DFT results

HSE06 run on magnesium oxide MgO, nearest-neighbor Ga_Mg–B_Mg pair, charge +1, spin 1/2, about Cs symmetry, nucleus: O with 1 Ga at 1.96 Å and 4 Mg at 1.99 to 2.12 Å, 2.76 Å from the atom with the most spin, mean of 2 alike (remark: this charge is never the stable one) finished: l = 1 component of the spin population in the atom's PAW sphere = 0.020 electrons
LAK with a full core hole on r2SCAN geometries run on amorphous 10:1:1 indium-gallium-zinc oxide, O atom (neighbours In at 2.07 Å (which has 5 O), In at 2.08 Å (5 O), In at 2.17 Å (6 O); 2.62 Å from the defect) at an O vacancy (charge 0; the missing O was bonded to 3 In and 1 Zn; nearest metals In at 2.1 Å, In at 2.1 Å, Zn at 2.6 Å, In at 2.9 Å and Zn at 3.7 Å), 1 eV broadening, energy scale calibrated to ZnO's measured peak (remark: not checked against measurements; a learned potential made the glass) finished: O K-edge σ_abs at peak 1 of 3 = 1.00 Mb, O K-edge XAS intensity at the top of peak 2 of 3 (as a cross section) = 0.75 Mb, O K-edge XAS peak height (absolute cross section, 3rd of 3 peaks) = 0.41 Mb
r2SCAN run on hexagonal La₂O₃, nearest-neighbor Zr_La–N_O pair, charge 0, at a 4-fold site of O, C3v symmetry finished: N–Zr bond length at the defect = 1.970 Å, total spin magnetic moment = 0 μB
harmonic transition-state theory on RPBE//rev-vdW-DF2 run on the reaction Si2H6* → SiH3SiH2* + H* on Si-terminated NiSi2(111) precovered with 15.6 Si per nm², 1.15 nm² cell finished: log10 of the reactive sticking probability at 300 °C = -12.0
r2SCAN on r2SCAN+rVV10 geometries run on Ir(111) with a quarter monolayer of O adsorbed at fcc hollows in a (2×2) pattern, N atom (bonded to 2 H and C, and to Ir of the surface; donating 2 H bonds to O) of intact adsorbed tBuNH2, coverage 0.98 per nm² finished: Bader charge on N in the ground state = -1.12 e, final-state Bader charge of N, including the core-hole charge = -1.24 e, Bader electrons gained by the adsorbate upon core-hole creation (overestimates the charge transfer) = 0.42
r2SCAN run on H diffusion along the Σ19 (116)[1-10] symmetric tilt grain boundary in bcc Mo (remark: this method missed its lab check) finished: E(substitutional H) − E(most stable H state there) = 1.02 eV, energy of the H interstitial relative to the lowest-energy H configuration there = 0.00 eV
HSE06 on r2SCAN geometries run on amorphous In-Ga-Zn oxide (In:Ga:Zn = 1:3:6), Ga atom (bonded to 4 O; 3.30 Å from the defect) at an O vacancy holding one H (charge +1; as H on metal; the missing O was bonded to 1 Ga and 3 Zn; nearest metals Ga at 1.8 Å, Zn at 2.0 Å, Zn at 2.3 Å, Zn at 2.8 Å and Ga at 3.4 Å) (remark: such values missed their lab check; a learned potential made the glass) finished: quadrupole interaction constant C_Q of the ⁷¹Ga nucleus = 15.4 MHz
HISS run on 4H-SiC, nearest-neighbor Sc_Si–Sc_Si pair, on the quasi-cubic site of Si and the quasi-cubic site of Si, net spin 0 μB at charge 0 and 1 μB at charge -1, in a metastable form at charge -1 (remark: the spin is unsure; may be a broken-symmetry spin state; such barriers missed their lab check, and real ones can be far lower) finished: Marcus barrier height for hole trapping at the defect with charge -1 = 0.04 eV
rev-vdW-DF2 run on Al(CH₃)Cl₂ adsorbed on the Al/Co-terminated (110) surface of CoAl precovered with Al at 13.2 nm⁻², 0.91 nm² cell (remark: this method missed its lab check on clean surfaces; a bond is so stretched that an adsorbate may be little more than its pieces) finished: adsorption energy, with more negative values meaning stronger binding = -2.11 eV
r2SCAN+rVV10 run on Si₀.₅Ge₀.₅(100) surface with OH bound to the Si atom and H to the Ge atom of each dimer, on alternating sides of the row, Zr atom (in C8H25N4Zr; bonded to 4 N, and to O of the surface) of reacted Zr(NMe2)4 (turned into C8H25N4Zr (with H from the slab, on O)), coverage 0.82 per nm² (remark: one random arrangement of the alloy; other products may be lower) finished: d_min(Zr–N) = 2.06 Å, maximum bond distance r_max(Zr–N) = 2.54 Å, interatomic distance of the Zr-O bond (adsorbate to substrate) = 2.03 Å, height above the topmost non-hydrogen atom of the adsorbate-free surface = 2.0 Å
r2SCAN run on Mo atom added to borophosphosilicate glass (3 B : 2 P : 14 Si), charge +1, mean over cells (remark: not checked against measurements; the glass is a bond-switching model; an electronic state is unsure) finished: diffusion barrier for 10 Å of travel starting at the global-minimum site = 2.33 eV
r2SCAN run on cubic Y₂O₃, nearest-neighbor Si_Y–N_O pair, charge +4, C1 symmetry, local vibrational mode: the 3rd highest of 6 finished: KE(defect Si)/KE(mode) = 0.39, fractional contribution to the kinetic energy of the mode from one oxygen atom located 1.63 Å from the defect silicon = 0.26, fractional contribution to the kinetic energy of the mode from one oxygen atom located 1.65 Å from the defect silicon = 0.18, fractional contribution to the kinetic energy of the mode from one oxygen atom located 1.62 Å from the defect silicon = 0.15, angular deviation from ⟨110⟩ of the motion of the silicon atom in the defect = 16 degrees
ωB97M-V/SMD//B3LYP-D4 run on oxidation of the Ge–Si bond in Ge(OH)₃-SiH₃ (a cluster model of SiGe) by aqueous H₂O₂ in the presence of F⁻, 3 further explicit waters, etchant at 1 mol/L, its parts already together, multistep oxidation (remark: this method missed its lab check) finished: electronic energy of the third intermediate relative to the separated reactants (with the bond broken and nothing in its place) = -114.2 kJ/mol, electronic energy of TS4 (Si–F bond cleavage) relative to the separated reactants = -60.8 kJ/mol, electronic energy of the fourth intermediate relative to the separated reactants (with the bond broken and nothing in its place) = -79.9 kJ/mol, electronic energy of the fifth transition state relative to the separated reactants (Ge-O forms, O-O breaks and H transfer) = -10.1 kJ/mol, electronic energy of the product complex relative to the isolated reactants = -520.1 kJ/mol
ωB97X-D3(BJ) run on intermediate of the gas-phase ligand exchange Cu(P(CH3)3)(acac) + Al(CH3)3 → Cu(P(CH3)3)(CH3) + Al(acac)(CH3)2, singlet, with both the old and the new bonds, off the path; acac: acetylacetonate finished: separation of the aluminum and oxygen atoms between which the reaction forms a bond = 1.87 Å, bond order (Mayer) of the Al–O bond formed on going from reactants to products = 0.57
rev-vdW-DF2 run on bare tetragonal SrTiO3(001), TiO2-ended, ordered monolayer of the sulfonic acid C8H18O3S (R-SO3H → RSO3* + H*, R = octyl, H* on a surface anion), 4.95 molecules per nm², 3 per cell finished: gauche defect count of the molecular tails = 0 per cell, mean count of surface attachment bonds = 1.33 per molecule, mean bond length between adsorbate O and surface Ti = 2.00 Å
HSE06 run on aluminum nitride AlN, nearest-neighbor Sc_Al–Ca_Al pair, charge +1, spin 1, about Cs symmetry finished: total spin-up minus spin-down population of the Al atoms = -0.01 electrons, total spin-up minus spin-down population of the Ca atoms = 0.10 electrons, total spin-up minus spin-down population of the N atoms = 1.91 electrons, total spin-up minus spin-down population of the Sc atoms = 0.00 electrons
rev-vdW-DF2 run on reaction Al(CH₃O)Cl* → Al(CH₃O)* + Cl* on Al-terminated D023-ZrAl₃(110) finished: breaking Al-Cl bond distance at the TS = 3.34 Å, rigid-slab imaginary frequency at the first-order saddle point, given as a positive number = 47 cm^-1, net atomic Bader charges summed over the adsorbate in the transition state = -1.34 e, ZPE(TS) − ZPE(reactant state) = -0.02 eV
r2SCAN+rVV10 run on OH-terminated α-cristobalite SiO₂(101) with 4.9 single Si-OH groups per nm², band of the O-C stretch of CH2 bonded to C and O (mixed with the bend of OH bonded to Si; the higher in wavenumber of 2 such; one mode per cell) at the reacting site after the step O-HfCl3* + glycol → O-HfCl2(OCH2CH2OH)* + HCl (earlier: HfCl4 binds at O-H and loses Cl as HCl), 1.6 nm² cell (remark: not checked against measurements; the product may have lower forms) finished: out-of-plane IR intensity per cell = 6.0 km/mol
r2SCAN run on TiAl3 in I4/mmm, dissolved Nb, rich limits set by the pure elements or spontaneous vacancies, ignoring other compounds (remark: this method missed its lab check; this route is in doubt) finished: equilibrium Ea for Al-vacancy-assisted diffusion from the ground-state site, Ti-rich = 3.19 eV, activation energy for Al-vacancy-mediated diffusion at equilibrium under Al-rich conditions, referenced to the most stable site = 6.10 eV
r2SCAN run on regular Si-Si bond site near the interface in model 2 of the SiO₂/Si(001) stack, 1.9 Å into the Si from interface 1, total charge 0, reaction: Si-Si + NH3 → Si-NH2 + H-Si (remark: one path at one site in one model; an end point may not be fully relaxed; more than one step, with one saddle converged; the path dips below its start; only H's modes are counted; not checked against measurements) finished: zero-point energy contribution to the forward reaction barrier for hydrogen (¹H) = -0.178 eV, ZPE correction to the forward barrier (D) = -0.126 eV, zero-point energy correction to the reverse barrier for hydrogen = -0.048 eV, zero-point shift of the backward barrier, ²H = -0.034 eV, ΔZPE of reaction for H = -0.129 eV, reaction-energy shift from zero-point motion for ²H = -0.091 eV
r2SCAN run on molybdenum silicide MoSi₂ in I4/mmm, No. 139, Be_Mo (remark: not checked against measurements; may not be converged with the cell's size) finished: Be impurity formation energy, referenced to bulk Be and bulk Mo = 4.19 eV
TASK on r2SCAN+rVV10 geometries run on short-circuited TiN(111)/Al₀.₆₇Sc₀.₃₃N(0001)/TiN(111) capacitor with a wurtzite film and Ti-terminated electrodes, 8 cation planes thick, ordered alloy with zigzag chains of the rarer cation, rock-salt TiN strained to fit the film, abrupt single-domain model, with 1/3 N removed and 1/3 O added for each outermost cation at its top interface (remark: not checked against measurements; the electrode is strained by up to 5.6%; such voltages were far off in lab checks, mostly with the wrong sign) finished: built-in potential at zero displacement field (top minus bottom electron barrier) = -0.64 V
RPBE ΔSCF on r2SCAN+rVV10 geometries run on bare NiSi(010), in the setting Pnma, whose b is the shortest axis, N atom (bonded to 2 C and Hf) of intact adsorbed HfCp(NMe2)3, coverage 0.44 per nm² (remark: not checked against measurements; the thin slab distorts; the surface is metastable, as it has a lower form) finished: core-level N 1s binding-energy shift (relative to N bonded to 2 C and Hf in gaseous HfCp(NMe2)3, a mean over 3 such atoms, after adding the adsorbate-free surface's work function) = -0.13 eV
HISS run on Ga on As's site near the interface of Al2O3 on cation-terminated In0.5Ga0.5As(001), 0.7 Å into the In0.5Ga0.5As from interface 2, the lower cation-terminated (001) face of In0.5Ga0.5As against Al2O3, at a site bonded to 2 Ga + 2 In (remark: one site in one model; one charge is only metastable; its depth differs with its charge; the same calculation in HSE06 missed its lab check) finished: ε(-1/-2) − E_VBM, In₀.₅Ga₀.₅As = 0.89 eV
HSE06 run on Sn_Ga near the a-Al₂O₃/a-InGa₃Zn₂O₈ interface, 4.3 Å into the amorphous InGa3Zn2O8 from interface 1, at a site bonded to 4 O, Fermi level at the VBM of amorphous InGa3Zn2O8, against grey Sn and α-Ga (remark: one site in one model; includes a wider rearrangement of the stack; not converged with the cell's size; a hybrid's energy for a metal is a doubtful reference; not checked against measurements) finished: E_f (q = +1) = -2.30 eV
rev-vdW-DF2 run on two WSSe layers sliding from AbA BcB to AbA CaC stacking, the top one Se-W-S and the bottom one S-W-Se from below, at -2% biaxial strain, sites lettered from the bottom, anions in capitals (remark: not checked against measurements; sensitive to the choice of valence shells) finished: Frenkel-Kontorova shear soliton energy = 0.956 eV/nm, tensile domain wall energy γDW from the Frenkel-Kontorova model = 1.501 eV/nm, domain wall width w_tensile (FK model) = 7.45 nm
r2SCAN+rVV10 run on OH-terminated α-Al₂O₃(0001) with 15.3 bridging OH nm⁻², band of the rock of CH3 bonded to Si (4 modes per cell) at the reacting site after the step O-H* + SiMe2(NMe2)2 → O-SiMe2(NMe2)* + HNMe2, 1.4 nm² cell (remark: such values missed their lab check in r2SCAN+rVV10; the product may have lower forms) finished: min. harmonic freq. in the band = 744 cm^-1, harmonic frequency ω of the band's highest-frequency mode = 834 cm^-1, harmonic frequency (E ⊥ surface) = 812 cm^-1, harmonic frequency for in-plane polarization = 802 cm^-1
HSE06 on r2SCAN+rVV10 geometries run on Ba-doped monoclinic Hf₀.₅Zr₀.₅O₂ (P21/c) with Ba on 3.12% of cation sites and charge-compensating vacancies on 1.56% of O sites, clamped to the polar phase's (111) plane at +2% biaxial strain, in its own lowest orientation, one quasi-random Zr16Hf15BaO63 cell (remark: not checked against measurements) finished: energy above the polar Pca2_1 film = -4.6 meV per formula unit
RPBE//rev-vdW-DF2 run on elementary step CH₃CH₂CH₃* → CH₃CH₂CH₂* + H* on the Al/Cu-terminated θ-CuAl₂(101) surface finished: apparent activation barrier, referenced to the gas-phase reactant = 2.00 eV
HSE06 on r2SCAN geometries run on heavily doped InGaZnO₄ (R3m) in which 1.4×10²¹ thallium atoms per cm³ replace 11.1% of the zinc atoms, crystal with Ga and Zn in separate layers, periodic array of neutral dopants, at the undoped r2SCAN lattice, no spin-orbit coupling (remark: this method missed its lab check) finished: Burstein–Moss shift of the undoped host at the same electron concentration in the rigid-band approximation = 1.341 eV, m*e,opt of the undoped host in the RBA at matched carrier density = 0.455 m₀, rigid-band unscreened plasma energy of the pristine host at equal electron density = 2.03 eV
r2SCAN run on molybdenum phosphide MoP in P6̄m2, No. 187, freestanding [101̄0]-oriented nanowire, 1.66 nm in diameter,, 84 atoms per repeat, as Mo42P42, 300 K, current along the wire (remark: not checked against measurements; magnetic here, unlike the bulk, perhaps spuriously; functionals differ widely on its moments) finished: conductance in the ballistic limit (Fermi energy shifted by -0.2 eV) = 6.55 G₀, conductance in the ballistic limit (Fermi energy shifted by -0.1 eV) = 4.90 G₀, conductance in the ballistic limit (Fermi energy shifted by +0.1 eV) = 3.16 G₀, conductance in the ballistic limit (Fermi energy shifted by +0.2 eV) = 3.42 G₀
HSE06 ΔSCF on r2SCAN geometries run on a-Ga₂O₃, O atom (neighbours Ga at 1.91 Å (which has 5 O), Ga at 1.92 Å (4 O), Ga at 1.96 Å (4 O); 2.16 Å from the defect) at an O vacancy (charge +2; the missing O was bonded to 3 Ga; nearest metals Ga at 1.9 Å, Ga at 2.4 Å, Ga at 2.7 Å, Ga at 3.0 Å and Ga at 3.2 Å) (remark: not checked against measurements; a learned potential made the glass; without the cell's charged background, about 0.2 eV higher per unit of positive charge) finished: O 1s core-level shift (CLS) from the mean O binding energy in the pristine film = 0.70 eV